rev-vdW-DF2 gives PCl3 adsorbed on bare RuAl(110) (coverage 1.00 per nm², intact) (remark: at best metastable, as a reacted form is lower in r2SCAN+rVV10) a min. d(P–Ru), adsorbate P to surface Ru of 2.16 angstrom.